First-principles data

Q: What does PBE0 give for KCO2F (space group Pna21, No. 33)?
A: The volume is 16.5 Å³/atom.

Task: estimate the r2SCAN+rVV10 result for (NH4)2HAsO4 (space group P21/c, No. 14).
Answer: magnetic moment 0.00 Bohr magnetons per atom

Task: estimate the an independent-particle absorption spectrum (r2SCAN, shifted to G0W0's gap) result for CsPH2 (space group P21/m, No. 11) (gap: G0W0, wavelength: 589, thickness: 500).
Answer: calculated optical absorption edge minus bandgap 0.05 eV, polarization anisotropy of the absorption onset 0.30 eV, optical absorption coefficient α at 589 nm 0.00 per μm, photovoltaic efficiency limit for an absorber thickness of 500 nm 0.0 %, n at 589 nm 1.70 and optical birefringence at 589 nm 0.084

Task: estimate the PBEsol result for Nb6Co8Be8Al7 intermetallic (space group Fm-3m, No. 225).
Answer: volume 11.8 Å³/atom

Q: What does r²SCAN give for K2SnSe2 (potassium tin selenide) (space group Pnma, No. 62)?
A: The formation energy from the elements is -1.08 eV atom⁻¹.

Task: estimate the r²SCAN result for Hg9Te7 (mercury telluride) (space group P3m1, No. 156).
Answer: volume 34.6 Å³/atom

Task: estimate the r2SCAN+rVV10 result for KAuH2 (space group I4/mcm).
Answer: formation energy from the elements -0.29 eV atom⁻¹

Q: What does r²SCAN give for KCd4Bi3 intermetallic (space group R-3m, No. 166) (non-spin-polarized)?
A: The formation energy from the elements is -0.16 eV atom⁻¹.

Q: What does r²SCAN give for Li2Ni3Te2O12 (space group R-3, No. 148)?
A: The calculated band-gap energy is 1.27 eV.

Task: estimate the r2SCAN+U result for MnO (space group P63/m).
Answer: magnetic moment 0.00 Bohr magnetons per atom

Q: What does r²SCAN give for Cu2ZnTcO6 (copper zinc technetium oxide) (space group P1, No. 1)?
A: The volume is 10.6 Å³/atom.

Task: estimate the r²SCAN result for MgTiB (magnesium titanium boride) (space group P63/mmc, No. 194) (non-spin-polarized).
Answer: modulus of rigidity 59 GPa and Young's modulus of elasticity 149 GPa